Calculated properties

We ran PBE0-D3(BJ) on r2SCAN+rVV10 geometries on the reaction Si-O + HF → Si-F + H-O of one molecule with one Si-O bond in low-density SiO2 glass (at one 1.61 Å bond picked for a low transition state, with the attacked Si bonded to 4 O, and the leaving O to 2 Si at an angle of 125° to the bond) (remark: barely checked against measurements; the glass is a bond-switching model; probably about 0.2 eV too low, to judge by coupled cluster on molecules; the highest of 2 saddles) and found that its barrier height ΔE‡ relative to the infinitely separated molecule and glass is 0.51 eV and its activation energy relative to the molecule's lowest-energy state next to the bond is 0.73 eV.
We ran r2SCAN+rVV10 on the reaction [C11H19O2]* + Ru(EtCp)2 → EtCp* + [C11H19O2]Ru(EtCp) (Ru(EtCp)2 = bis(ethylcyclopentadienyl)ruthenium) at a full inhibitor layer of 2,2,6,6-tetramethyl-3,5-heptanedione (enol) (bound by Hthd + NH2* → C11H19O2* + NH3; 1.7 per nm²) on non-crystalline Si3N4 with 4.3 surface NH2 and 4.3 surface NH per square nanometer (1.16 nm² cell) (remark: not checked against measurements; from a constrained structure, not a true saddle; its edge-sharing tetrahedra may be unusually reactive; one patch of a glass that a learned potential made; the slab has a lower form) and found that its ETS relative to the separated reactants is 9.81 eV and its ΔE‡ (from the adsorbed state) is 10.60 eV.
When the reaction [C6H6N]* + Ru(PhEt)(Et-chd) → [C6H6N]Ru(PhEt)* + Et-chd (Ru(PhEt)(Et-chd) = (1-ethyl-1,4-cyclohexadiene)(ethylbenzene)ruthenium) at a full inhibitor layer of aniline (bound by aniline → C6H6N* + ½ H2; 1.9 per nm²), less one molecule per cell, on bare Ru(0001) (1.57 nm² cell) is calculated with rev-vdW-DF2//r2SCAN+rVV10 (remark: not checked against measurements; from a constrained structure, not a true saddle), the ETS relative to the separated reactants is 0.76 eV and the ΔE‡ (from the adsorbed state) is 3.26 eV.